Simulation summary

Compound, Case, Method, Remark, Tantalum 4f7/2 core-electron binding energy shift (ΔCEBE) from the same level in the substrate [eV], Initial-state component of the Ta 4f7/2 binding energy shift with respect to the substrate line [eV], Final-state relaxation term in BE(Ta 4f7/2) − BE(substrate Ta 4f7/2) [eV]
clean c-TaN(100) with a distorted structure, "surface Ta atom (bonded to 5 N, and to Cl of the adsorbate; 0.6 Å below the adsorbate-free surface's top heavy atom; one of 3 alike) beside reacted InCl3 (split into Cl2In (on Ta) and Cl (on Ta)), at a coverage of 0.65/nm²", r2SCAN ΔSCF on r2SCAN+rVV10 geometries, "its lab check passed, but had no case like this; the thin slab distorts; the surface is metastable, as it has a lower form; the slab is probably too thin, so it may be 0.4 eV off; other products may be lower", 0.07, -0.03, 0.10